compound, case, theory, remark, AIM charge q(O) of that atom [e]
oxygen interstitial (O_i) in a-InGaZnO4 quenched at a rate of 270 K/ps, "charge -1, with O bonded to Ga at 1.97 Å, In at 2.15 Å, In at 2.16 Å, In at 2.36 Å", r2SCAN meta-GGA, a learned potential made the glass, -1.31
amorphous indium gallium oxide (In:Ga = 3:1 in atomic ratio) with interstitial oxygen, "charge -1, with O bonded to Ga at 1.91 Å, Ga at 2.07 Å, Ga at 2.11 Å, In at 2.55 Å", r2SCAN meta-GGA, a learned potential made the glass, -1.15
interstitial O in a non-crystalline In-Ga-Zn mixed oxide (In:Ga:Zn = 10:1:1 by moles of metal), "net charge -1, bond distances: O-Zn 2.05 Å, O-In 2.19/2.29 Å", r2SCAN meta-GGA, a learned potential made the glass; a lower form of another sort isn't counted, -0.95
interstitial O in amorphous In-Ga-Zn oxide (In:Ga:Zn = 3:1:1), "charge -1, with O bonded to In at 2.21 Å, In at 2.25 Å, In at 2.27 Å", r2SCAN meta-GGA, a learned potential made the glass, -1.02
amorphous gallium zinc oxide (Ga:Zn = 1:2 in atomic ratio) with interstitial oxygen, "charge state -1, O–Zn bond lengths 1.96, 1.98 and 2.06 Å", r2SCAN meta-GGA, a learned potential made the glass, -0.88
interstitial O in amorphous In-Ga oxide (In:Ga = 2:1), "charge -1, with O bonded to Ga at 1.98 Å, In at 2.37 Å, In at 2.41 Å, In at 2.48 Å", r2SCAN meta-GGA, a learned potential made the glass, -1.00
amorphous indium zinc oxide (In:Zn = 5:1 in atomic ratio) with interstitial oxygen, "charge -1, with O bonded to Zn at 2.03 Å, In at 2.31 Å, In at 2.32 Å, In at 2.41 Å", r2SCAN meta-GGA, a learned potential made the glass, -1.14
amorphous indium gallium oxide (In:Ga = 1:2 in atomic ratio) with interstitial oxygen, "charge state -1, O–Ga bond lengths 1.84, 1.93 and 1.94 Å", r2SCAN meta-GGA, a learned potential made the glass, -1.31
interstitial O in a non-crystalline In-Ga-Zn mixed oxide (In:Ga:Zn = 1:4:1 by moles of metal), "charge -1, with O bonded to Ga at 1.86 Å, Ga at 1.93 Å, Zn at 2.04 Å, Ga at 2.10 Å", r2SCAN meta-GGA, a learned potential made the glass, -1.33
interstitial O in a non-crystalline In-Ga-Zn mixed oxide (In:Ga:Zn = 2:1:1 by moles of metal), "charge -1, with O bonded to Ga at 2.05 Å, Zn at 2.09 Å, In at 2.19 Å, In at 2.51 Å", r2SCAN meta-GGA, a learned potential made the glass, -1.08
amorphous gallium zinc oxide (Ga:Zn = 1:5 in atomic ratio) with interstitial oxygen, "charge -1, with O bonded to Zn at 1.94 Å, Zn at 2.02 Å, Zn at 2.07 Å, Zn at 2.11 Å", r2SCAN meta-GGA, a learned potential made the glass, -1.12
interstitial O in a non-crystalline In-Ga-Zn mixed oxide (In:Ga:Zn = 1:2:1 by moles of metal), "-1 charge state, O coordinated by two Ga (1.86, 1.98 Å) and one In (2.39 Å)", r2SCAN meta-GGA, a learned potential made the glass; a lower form of another sort isn't counted; the holes would rather be in the valence band, -1.09
amorphous gallium zinc oxide (Ga:Zn = 2:1 in atomic ratio) with interstitial oxygen, "-1 charge state, O coordinated by two Ga (1.88, 1.96 Å) and one Zn (2.08 Å)", r2SCAN meta-GGA, a learned potential made the glass; a lower form of another sort isn't counted; the holes would rather be in the valence band, -1.03
interstitial O in a non-crystalline In-Ga-Zn mixed oxide (In:Ga:Zn = 1:3:2 by moles of metal), "charge -1, with O bonded to Ga at 1.99 Å, Ga at 2.10 Å, Zn at 2.26 Å, Ga at 2.27 Å", r2SCAN meta-GGA, a learned potential made the glass; a lower form of another sort isn't counted, -1.04
interstitial O in a non-crystalline In-Ga-Zn mixed oxide (In:Ga:Zn = 4:2:3 by moles of metal), "charge -1, with O bonded to Ga at 1.84 Å, Zn at 1.95 Å, In at 2.15 Å", r2SCAN meta-GGA, a learned potential made the glass, -1.10
interstitial O in a non-crystalline In-Ga-Zn mixed oxide (In:Ga:Zn = 5:1:6 by moles of metal), "charge -1, with O bonded to Zn at 2.04 Å, In at 2.18 Å", r2SCAN meta-GGA, a learned potential made the glass, -0.89
interstitial O in a non-crystalline In-Ga-Zn mixed oxide (In:Ga:Zn = 2:3:1 by moles of metal), "net charge -1, bond distances: O-Ga 1.88 Å, O-In 2.17/2.35 Å", r2SCAN meta-GGA, a learned potential made the glass; a lower form of another sort isn't counted, -0.92
interstitial O in a non-crystalline In-Ga-Zn mixed oxide (In:Ga:Zn = 4:1:1 by moles of metal), "charge -1, with O bonded to In at 2.13 Å, In at 2.22 Å, In at 2.33 Å, In at 2.37 Å", r2SCAN meta-GGA, a learned potential made the glass, -1.10
interstitial O in a non-crystalline In-Ga-Zn mixed oxide (In:Ga:Zn = 1:3:6 by moles of metal), "charge -1, with O bonded to Ga at 1.85 Å, Ga at 1.93 Å", r2SCAN meta-GGA, a learned potential made the glass; a lower form of another sort isn't counted, -0.95
amorphous indium zinc oxide (In:Zn = 1:3 in atomic ratio) with interstitial oxygen, "charge -1, with O bonded to Zn at 1.92 Å, In at 2.10 Å, In at 2.11 Å, Zn at 2.12 Å", r2SCAN meta-GGA, a learned potential made the glass, -1.13
interstitial O in amorphous In-Zn oxide (In:Zn = 2:1), "charge -1, with O bonded to In at 2.12 Å, In at 2.22 Å, In at 2.33 Å", r2SCAN meta-GGA, a learned potential made the glass, -1.07
amorphous gallium zinc oxide (Ga:Zn = 5:1 in atomic ratio) with interstitial oxygen, "charge -1, with O bonded to Ga at 2.09 Å, Zn at 2.09 Å, Ga at 2.14 Å", r2SCAN meta-GGA, a learned potential made the glass, -0.88
amorphous indium gallium oxide (In:Ga = 1:1 in atomic ratio) with interstitial oxygen, "-1 charge state, O coordinated by two Ga (2.03, 2.06 Å) and one In (2.12 Å)", r2SCAN meta-GGA, a learned potential made the glass, -0.97
amorphous indium zinc oxide (In:Zn = 1:2 in atomic ratio) with interstitial oxygen, "charge state -1, O–In bond lengths 2.18, 2.22 and 2.38 Å", r2SCAN meta-GGA, a learned potential made the glass, -0.97